Cd8SeSTe6 in #6 was studied in PBEsol (remark: doubtful: the gap is so narrow that the bands may be inverted), where its harmonic mean of the directional hole effective masses equals 0.116 m_e.

Within HSE06, the (11-20) surface plane of aluminium diboride (AlB2) in #191 (9.0 Å thick) is found to have a workfunction of 4.90 eV.

A neutral missing sulfur atom (site 1 of 2) in Y8Ge3PS4 in #166 (32-atom supercell) was studied in r2SCAN+SOC, where its density of states N(E) averaged over approximately EF ± 0.4 eV equals 0.248 states/eV per atom.

Within HSE06, a titanium atom occupying a vanadium lattice site in Ga2V2Nb in #127 (1/12 substitution) is found to have a density of states N(E) averaged over approximately EF ± 0.4 eV of 0.410 states/eV per atom.

Within HSE06, Y substituting for Ba (site 1 of 3) in Ba5Ta4O15 in P-3m1 (1 in 5) is found to have a calculated highest occupied to lowest unoccupied eigenvalue gap of 0.000 eV.

AuBiOS in Cmme was studied in PBEsol, where its formation enthalpy equals -0.66 eV/atom.

Within r2SCAN+rVV10, the (101) surface of TiVGe in P4/nmm (9.5 Å film) is found to have a workfunction of 3.24 eV.

Within r²SCAN, scheelite-type europium(III) vanadate is found to have a V/N of 12.3 Å3/atom.